Calculations on tetragonal KTl₂TaSe₄ (space group No. 121) with DFT-PBEsol yield a volume of 30 Å³ per atom.
Calculations on trigonal SiGe₄C (space group No. 156) (P = 4.5 GPa) with DFT-PBEsol yield a calculated band gap of 0.0 eV.
Calculations on trigonal Ca₂CdTe₃ (space group No. 164) with DFT (r2SCAN) yield a static permittivity of 19.
With hybrid DFT (HSE06), we obtain for B7N4P3 (space group I-4m2) (at 4.5 GPa) a calculated band gap of 1.6 eV.
Calculations on AlB2-type TaB₂ with DFT (r2SCAN) (remark: without LO-TO splitting) yield a top optical phonon of 810 cm⁻¹.
With DFT-PBEsol, we obtain for rhombohedral LaYSeP (space group No. 160) an energy of formation of -1.9 eV per atom.
Calculations on tetragonal AgAcPb₂Se₄ (space group No. 139) with DFT (r2SCAN) yield a volume of 29 Å³ per atom.
Calculations on InGa2Sn (space group P4/mmm) with WC yield an energy of formation of 0.0 eV per atom.
Calculations on BeCu2SiS4 (space group I-42m) (+3% biaxial strain in the (100) plane) with DFT (r2SCAN) (remark: without LO-TO splitting) yield a top optical phonon of 561 cm⁻¹.
Calculations on tetragonal CuNi₂Co₃ (space group No. 123) with vdW-DF-cx yield a net moment of 1.0 μB per atom.
Calculations on BeHg4Te5 (space group I-4) with DFT (r2SCAN) yield a highest zone-centre vibration of the computed cell of 402.8 cm⁻¹.
With DFT (r2SCAN), we obtain for rhombohedral GaAlB₃N₅ (space group No. 160) (P = 20 GPa) a lattice constant a of 2.743 Å, a lattice constant c of 33.98 Å, a density of 4.483 g/cm³, a mean distance to the nearest neighbour of 1.597 Å, a shortest distance from N to its first shell of neighbours of 1.481 Å and a longest distance from N to its first shell of neighbours of 1.856 Å.
With MACE-MPA-0 (machine-learned potential), we obtain for tetragonal Au₂InSn₃ (space group No. 115) an energy of formation of -0.2 eV per atom.
Calculations on MgSc2Ni (space group P4/mmm) with DFT (r2SCAN) yield a density of states within about 0.2 eV of the Fermi level of 0.711 states/eV per atom, a mean Fermi velocity of 3.698 10⁵ m/s, a Drude plasma energy (mean over directions) of 4.358 eV, a Drude plasma energy (in the basal plane) of 4.635 eV, a Drude plasma energy (along c) of 3.745 eV and a resistivity times mean free path, ρλ (mean over directions) of 11.90 10⁻¹⁶ Ω m².
Calculations on InGa2N2As (space group P3m1) (+2.4% biaxial strain in the (10-10) plane) with hybrid DFT (HSE06) yield a density of states within about 0.2 eV of the Fermi level of 0.062 states/eV per atom, an energy relative to the unstrained cell of 11.30 meV/atom and a mean in-plane stress, positive in tension of 4.838 GPa.
Calculations on orthorhombic Cu₂In (space group No. 63) (P = 8 GPa) with HISS (remark: without LO-TO splitting) yield a top optical phonon of 226 cm⁻¹.
Calculations on rhombohedral ordered Mg₀.₅Zn₀.₅S (space group No. 160) (-3% biaxial strain parallel to (0001)) with PET-OMat-S (machine-learned potential) yield an energy relative to the unstrained cell of 14.95 meV/atom and a mean in-plane stress, positive in tension of -3.838 GPa.
Calculations on rhombohedral BiAsSeTe₂ (space group No. 166) (using the BiSbSeTe₂ cell parameters) with rVV10 (remark: without LO-TO splitting) yield a top optical phonon of 169 cm⁻¹.
Calculations on trigonal Ge₃C (space group No. 164) (using the Si₃C cell parameters) with HSE12s yield a density of states within about 0.2 eV of the Fermi level of 0.134 states/eV per atom.
With hybrid DFT (HSE06), we obtain for Pb2Te5 (space group C2/m) a calculated band gap of 0.9 eV.
Calculations on orthorhombic VGe₂ (space group No. 70) with PET-OMAD-S (machine-learned potential) yield a lowest optical phonon at the zone centre (negative if imaginary) of 111.0 cm⁻¹.
Calculations on trigonal ScGeTe₃ (space group No. 162) with HSE06+D3(BJ) yield an elastic constant C13 of 16.46 GPa, an elastic constant C33 of 43.77 GPa, an elastic constant C44 of 18.13 GPa and a Poisson's ratio (Hill average) of 0.227.
With hybrid DFT (HSE06), we obtain for orthorhombic TaVGa₂ (space group No. 38) (+1.6% equibiaxial strain in (001), other strain components zero) (remark: without LO-TO splitting) a top optical phonon of 296 cm⁻¹.
With rVV10, we obtain for AuNCO (space group Cmcm) (remark: doubtful) a hole mass (harmonic mean over directions) of 0.522 m_e.